fluorine-terminated m-HfO<sub>2</sub>(001) with a bridging F density of 7.6 nm⁻², surface Hf atom (bonded to 4 O and 2 F, and to O of the adsorbate; 1.1 Å below the adsorbate-free surface's top heavy atom) beside intact adsorbed O3, surface coverage 0.95 nm⁻²; PBEsol ΔSCF on r2SCAN+rVV10 geometries (remark: its lab check passed, but had no case like this; one of several forms of this termination; the surface is metastable, as it has a lower form; less sure for a transition metal in a compound); Hf 4f7/2 binding energy shift relative to the substrate peak: 0.16 eV